Calculated properties

Task: estimate the r2SCAN+rVV10 result for bis(ethylcyclopentadienyl)ruthenium adsorbed on amorphous HfO2 with 6.7 F per nm² (1.19 nm² cell) (remark: not checked against measurements; crowded by its periodic images; one patch of a glass that a learned potential made; the slab has a lower form).
Answer: non-dissociative adsorption energy (negative if bound) -1.44 eV

Q: What does r2SCAN+rVV10 give for the reaction Ru(tmm)(CO)3 → Ru(tmm)(CO)2* + CO* (Ru(tmm)(CO)3 = tricarbonyl(trimethylenemethane)ruthenium) at a full inhibitor layer of diethyl sulfide (bound by Et2S → C2H5S* + C2H5*; 2.2 per nm²) on pristine TiN(100) (1.78 nm² cell) (remark: an unconfirmed saddle; other bonds change too)?
A: The Bader atomic charge of the Ti atom taking part in the reaction, at the transition state is 1.89 e, the Bader atomic charge of the Ru atom taking part in the reaction, at the transition state is 0.88 e and the Bader atomic charge of the C atom taking part in the reaction, at the transition state is 0.92 e.

Task: estimate the optB88-vdW//r2SCAN+rVV10 result for the reaction O-H* + MoCl5 → O-MoCl4* + HCl at a full inhibitor layer of pyridine (bound by pyridine → C5H4N* + H*; 2.0 per nm²), less one molecule per cell, on amorphous MoO₃ with 4.1 OH/nm² (model of the native oxide on Mo) (1.46 nm² cell) (remark: not checked against measurements; a structure isn't fully relaxed; one patch of a glass that a learned potential made).
Answer: overall energy change of reaction from isolated reactants to isolated products -1.08 eV

Task: estimate the rev-vdW-DF2//r2SCAN+rVV10 result for the reaction Cu(dmap)2 → C10H23CuN2O2* + H* (by C-H scission; Cu(dmap)2 = bis(1-dimethylamino-2-propoxo)copper) on bare Ru(0001) (1.57 nm² cell) (remark: not checked against measurements; other bonds change too).
Answer: adsorbed-product state energy with respect to the isolated reactants -4.45 eV

Task: estimate the r2SCAN+rVV10 result for the reaction Hf(NMe2)4 → Hf(NMe2)3* + NMe2* (Hf(NMe2)4 = tetrakis(dimethylamido)hafnium) at a full inhibitor layer of aniline (bound by aniline → C6H6N* + ½ H2; 3.9 per nm²) on Cu (100), bare (1.01 nm² cell) (remark: not checked against measurements; a higher saddle may lie on the way; a lower path may exist; an unconfirmed saddle; the inhibitors move aside, over an unknown barrier).
Answer: ΔETS (vs. separated reactants) 1.98 eV and activation energy from the adsorbed state 2.78 eV

Task: estimate the transition-state theory on rev-vdW-DF2//r2SCAN+rVV10 result for the reaction HfCpCl3 → C5H4Cl3Hf* + H* (by C-H scission; HfCpCl3 = trichloro(cyclopentadienyl)hafnium) at a full inhibitor layer of butanethiol (bound by BuSH → C4H9S* + ½ H2; 6.1 per nm²), less one molecule per cell, on W (110), bare (1.48 nm² cell, gas at 10 Pa) (remark: not checked against measurements; assumes that the H is carried off; the inhibitors move aside, over an unknown barrier; the reference layer relaxed to a lower form; with estimated vibrations).
Answer: log10 of the net rate per site in s⁻¹ at 150 °C, for this reaction in the absence of competing ones -14.2, log10 of the net rate per site in s⁻¹ at 250 °C, for this reaction in the absence of competing ones -11.9 and log10 of the net rate per site in s⁻¹ at 350 °C, for this reaction in the absence of competing ones -10.2

Q: What does transition-state theory on optB88-vdW//r2SCAN+rVV10 give for the reaction [C4H9S]* + HfCl4 → Cl* + [C4H9S]HfCl3 at a full inhibitor layer of butanethiol (bound by BuSH → C4H9S* + H*; 3.6 per nm²) on clean CoSi₂(111) surface with Si-Co-Si trilayer termination (1.10 nm² cell, gas at 10 Pa) (remark: not checked against measurements; from a constrained structure, not a true saddle; with estimated vibrations)?
A: The log10 of the net rate per site in s⁻¹ at 150 °C, for this reaction in the absence of competing ones is -3.2, the log10 of the net rate per site in s⁻¹ at 250 °C, for this reaction in the absence of competing ones is -2.5 and the log10 of the net rate per site in s⁻¹ at 350 °C, for this reaction in the absence of competing ones is -2.1.

Q: What does transition-state theory on optB88-vdW//r2SCAN+rVV10 give for the reaction O-[C6H15Si]* + Ru(EtCp)2 → O-Ru(EtCp)* + [C6H15Si]EtCp (Ru(EtCp)2 = bis(ethylcyclopentadienyl)ruthenium) at a full inhibitor layer of (tert-butyl)(dimethylamino)dimethylsilane (bound by SiMe2(tBu)(NMe2) + H* → SiC6H15* + C2H7N; 2.1 per nm²) on amorphous SiO2 with 4.1 OH per nm² (1.45 nm² cell, gas at 10 Pa) (remark: not checked against measurements; from a constrained structure, not a true saddle; one patch of a glass that a learned potential made; the final products' energy is unknown; the slab has a lower form; with estimated vibrations)?
A: The log10 of the net rate per site in s⁻¹ at 150 °C, for this reaction in the absence of competing ones is -64.5, the log10 of the net rate per site in s⁻¹ at 250 °C, for this reaction in the absence of competing ones is -52.9 and the log10 of the net rate per site in s⁻¹ at 350 °C, for this reaction in the absence of competing ones is -44.9.

Q: What does optB88-vdW//r2SCAN+rVV10 give for H2 adsorbed on amorphous WO3 with 4.1 OH per nm² (a model of tungsten's native oxide), carrying the product of O-H* + RuCp2 → O-Ru(C5H5)* + CpH (1.46 nm² cell) (remark: not checked against measurements; one patch of a glass that a learned potential made; the precursor's own reaction is doubtful)?
A: The non-dissociative adsorption energy (negative if bound) is -0.11 eV.

Q: What does optB88-vdW//r2SCAN+rVV10 give for H2 adsorbed on amorphous Si3N4 with 4.3 NH2 and 4.3 NH per nm², carrying the product of N-H* + Ru(cymene)(chd) → N-Ru(cymene)(chd·H)* (1.16 nm² cell) (remark: not checked against measurements; one patch of a glass that a learned potential made; the reference surface relaxed to a lower form; the slab has a lower form)?
A: The non-dissociative adsorption energy (negative if bound) is -0.14 eV.

Task: estimate the transition-state theory on rev-vdW-DF2//r2SCAN+rVV10 result for the reaction C6H11* + H2O → C6H12O + H* at a full inhibitor layer of 3-hexyne (bound by hexyne + H* → C6H11*; 2.8 per nm²) on OH-terminated wz-CoO(0001), 5.7 bridge-bonded OH per nm², a model for cobalt's native oxide (1.40 nm² cell, gas at 10 Pa) (remark: r2SCAN+rVV10 missed its lab check on layers' densities and losses; a higher saddle may lie on the way; a lower path may exist; includes a rearrangement of the surface; this method nearly closes the oxide's gap; with estimated vibrations).
Answer: log10 of the first-order rate constant for reaction of the adsorbed species, in s⁻¹, at 250 °C -4.8

Q: What does transition-state theory on rev-vdW-DF2//r2SCAN+rVV10 give for the reaction O-H* + Ru(EtCp)2 → O-Ru(EtCp)* + EtCpH (Ru(EtCp)2 = bis(ethylcyclopentadienyl)ruthenium) on (3 OH + 1 H₂O) per 4 top Ga atoms on GaN(0001) (1.05 nm² cell, gas at 10 Pa) (remark: this method missed its lab check on sticking probabilities; a lower path may exist; the polar slab has an unscreened field; the slab has a lower form)?
A: The log10 of the net rate per site in s⁻¹ at 150 °C, for this reaction in the absence of competing ones is -23.4, the log10 of the net rate per site in s⁻¹ at 250 °C, for this reaction in the absence of competing ones is -19.2, the log10 of the net rate per site in s⁻¹ at 350 °C, for this reaction in the absence of competing ones is -16.4 and the log10 of the net rate per site in s⁻¹ at 450 °C, for this reaction in the absence of competing ones is -14.3.

Task: estimate the r2SCAN+rVV10 result for the reaction Ru(EtCp)2 → C14H17Ru* + H* (by C-H scission; Ru(EtCp)2 = bis(ethylcyclopentadienyl)ruthenium) at a full inhibitor layer of butanethiol (bound by BuSH → C4H9S* + H*; 2.5 per nm²), less one molecule per cell, on pristine TiC(100) (1.21 nm² cell) (remark: not checked against measurements).
Answer: adsorbed-product state energy with respect to the isolated reactants 0.02 eV

Task: estimate the transition-state theory on r2SCAN+rVV10 result for the reaction MoOF3* + H2 → MoHF3(OH)* on Cu₂O(100) terminated by 5.6 bridging OH per nm² (native Cu oxide model) with the chemisorbed product of MoOF₄ at O-H*, namely O-MoOF₃*, after HF is eliminated (1.43 nm² cell, gas at 10 Pa) (remark: not checked against measurements; the precursor's own reaction is doubtful; with estimated vibrations).
Answer: log₁₀ of the Arrhenius prefactor for the surface reaction starting from the adsorbed state, in s⁻¹, at 250 °C 10.1 and log10 of the first-order rate constant for reaction of the adsorbed species, in s⁻¹, at 250 °C -4.3

Q: What does transition-state theory on r2SCAN+rVV10 give for bis(ethylcyclopentadienyl)ruthenium adsorbed on a full inhibitor layer of (dimethylamino)trimethylsilane (bound by SiMe3(NMe2) → SiC5H14N* + ½ H2; 2.0 per nm²) on β-Mo₂N-type W₂N(001), tetragonal, bare (1.46 nm² cell, gas at 10 Pa) (remark: not checked against measurements; its electronic state is in doubt; the slab has a lower form; with estimated vibrations)?
A: The lg θeq for molecular adsorption at 250 °C, with no reactions considered is -5.0.

Q: What does r2SCAN+rVV10 give for the reaction Mo(CO)3(cht·H)* + H2 → MoH(CO)3* + cht·H2 on Mo(cht)(CO)₃-dosed a-TiO₂, 4.1 OH/nm², i.e. O-H* + Mo(cht)(CO)₃ → O-Mo(CO)₃(cht·H)* (1.46 nm² cell) (remark: one patch of a glass that a learned potential made)?
A: The length of the Mo-H bond created by the reaction, measured in the product is 1.71 Å.